amorphous Ga-Zn oxide (Ga:Zn = 5:1), Ga atom (neighbours O at 1.83, 1.86, 1.90 and 1.93 Å; nearest metal Ga at 2.95 Å; 3.47 Å from the defect) at interstitial H (charge +1; as a hydroxyl; nearest metals Ga at 2.4 Å, Ga at 2.5 Å, Ga at 2.9 Å, Ga at 3.1 Å and Zn at 3.3 Å) / LAK ΔSCF on r2SCAN geometries (remark: not checked against measurements; a learned potential made the glass; without the cell's charged background, about 0.2 eV higher per unit of positive charge) / Ga 2p binding energy relative to the average for gallium in the defect-free film: 0.70 eV
(101)-oriented alpha-cristobalite SiO2 with 4.9 surface NH2 sites per nm², band of the scissor of NH2 bonded to Hf and Si (mixed with the scissor of NH2 bonded to Si; 2 modes per cell) at the reacting site after the step N-H* + HfCl4 → N-HfCl3* + HCl, simulation cell of 1.6 nm² / r2SCAN+rVV10 (remark: such values missed their lab check in r2SCAN+rVV10; one of several forms of this termination; the product may have lower forms) / lowest harmonic normal-mode frequency within the band: 1564 cm^-1 / ω_harm (highest mode of the band): 1568 cm^-1
clean In0.5Ga0.5As(110) surface, O atom (bonded to Ru, and to Ga and In of the surface) of intact adsorbed RuO4, coverage 0.69 × 10¹⁴ cm⁻² / PBEsol ΔSCF on r2SCAN+rVV10 geometries (remark: not checked against measurements; the alloy is an ordered stand-in; a bond of the surface opens; less sure, as electrons probably drifted into a level that the hole pulls down) / O 1s core-level shift (CLS) from the line of O bound to Ru in gas-phase RuO4: -4.08 eV
the gas-phase abstraction Al(C2H5)3 + H → Al(CH3CH)(C2H5)2 + H2 / CCSD(T)//ωB97X-D3(BJ) / ΔH_rxn at 298 K: -48.8 kJ mol⁻¹
Al3YN4 (Cm, monoclinic), substitutional niobium impurity at the yttrium site, chemically ordered alloy / r²SCAN (remark: this charge state isn't settled) / net atomic charge of Nb from Bader analysis, defect charge state 0: 1.69 e
gas-phase dissociative electron attachment e⁻ + SeCl(OSiMe3) → Se(OSiMe3) + Cl⁻ / ωB97M-V//ωB97X-D3(BJ) (remark: not checked against measurements) / 0 K thermochemical threshold energy: -0.95 eV
gaseous Co(CO)2(NO)(thf), name: dicarbonyl(nitrosyl)(tetrahydrofuran)cobalt / binary-encounter-Bethe (BEB) theory on G0W0 levels//ωB97X-D3(BJ) (remark: not checked against measurements; spin-contaminated) / maximum total ionisation cross section by electron impact: 25.9 Å² / electron energy at the ionization cross section maximum: 90 eV
transition state of the gas-phase ligand exchange Mo((CH3)3CN)2Cl2 + SiH3N(CH3)2 → Mo((CH3)3CN)2(N(CH3)2)Cl + SiH3Cl, on the singlet potential energy surface / ωB97X-D3(BJ) / length of the Mo-Cl bond being cleaved: 3.41 Å / Mayer bond order of the breaking Mo–Cl bond: 0.11 / length of the Si-N bond being cleaved: 2.92 Å / Mayer bond order of the breaking Si–N bond: 0.06 / bond-forming Mo···N distance: 1.97 Å / Mayer bond order between the bond-forming Mo and N atoms: 0.83
a-In–Ga–Zn–O with cation ratio In:Ga:Zn = 2:1:1, Zn atom (bonded to 5 O at 1.96 to 2.32 Å), undefected host, quenched structure no. 8 / LAK on r2SCAN geometries (remark: such values missed their lab check; a learned potential made the glass) / nuclear quadrupole coupling constant C_Q of ⁶⁷Zn: 30.4 MHz
zircon-type hafnium orthosilicate, defect pair of a substitutional yttrium impurity at the hafnium site and a silicon-on-hafnium antisite, charge -2, spin 1/2, about C1 symmetry, nucleus: O with 2 Si at 1.65 to 1.70 Å and 1 Y at 2.39 Å, 1.7 Å from the atom with the most spin / HSE06 / ¹⁷O A-tensor eigenvalue of smallest magnitude: -56.8 MHz / intermediate-magnitude principal value of the ¹⁷O hyperfine tensor: -57.4 MHz / ¹⁷O A-tensor eigenvalue of largest magnitude: -78.7 MHz / core contribution to the ¹⁷O Fermi contact term: 4.50 MHz
a-In–Ga–Zn–O with cation ratio In:Ga:Zn = 2:3:1, O atom (bonded to 2 In, 1 Ga and 1 Zn; 3.13 Å from the defect) at interstitial H (charge +1; as a hydroxyl; nearest metals Ga at 2.4 Å, Ga at 2.5 Å, Ga at 3.2 Å, Ga at 3.2 Å and In at 3.5 Å) / r²SCAN (remark: such values missed their lab check; a learned potential made the glass; includes a lasting rearrangement of the glass) / ¹⁷O quadrupolar coupling constant C_Q: -3.16 MHz / EFG asymmetry parameter η: 0.33
titanium (Ti) (P6_3/mmc, hexagonal), beryllium at an interstitial site / r²SCAN (remark: not checked against measurements) / Be defect formation energy (reference: elemental bulk Be): 1.65 eV